According to r²SCAN+rVV10//rev-vdW-DF2, SiH3SiHSiH3 adsorbed on Si/Ti-terminated C54-TiSi2(131) (axes a < b < c) (remark: the same calculation in rev-vdW-DF2 missed its lab check) has a formation energy (reference species: SiH4(g), H2(g)) of -2.60 eV.